DFT results

Within diffusion Monte Carlo on cohesion (with LDA's fixed nodes), C6H14N4 (space group P21/c) is found to have a DMC cohesive energy of 4.27 eV per atom.